DFT results

Formula, Space group, System, Method, Calculated band gap [eV], observed
Mg6Ir2Rh, P-3m1, "(10-10) surface, 7.8 Å film", GGA-PBEsol, 0.00, -
(10-10)-oriented Ga1 Ru3 Sc4 surface, R-3m, 6.5 Å slab, WC, 0.00, -
Al2 Au2 La1 Zn1, P-3m1, -, HSE06 hybrid DFT, 0.00, -
Pt1 Se3 Ta1 Te1, Cm, "atomically thin sheet, 4-layer-thick film", rVV10, 0.00, -
(110)-oriented ordered Mg0.5Zn0.5Sc surface, P4mm, 4.4 Å slab, HSE06 hybrid DFT, 0.00, -
(100)-oriented Cu2 Hg1 S4 Si1 surface, I-42m, 10.8 Å slab, r2SCAN meta-GGA, 0.00, -
SrZnOTe, P63mc, "(11-20) surface, 4.2 Å film", HISS, 3.93, -
3R-MoTe2, -, -, HSE06 hybrid DFT, 1.25, "MoTe2 (2H, P63/mmc): band gap 1.0 eV (indirect, bulk)"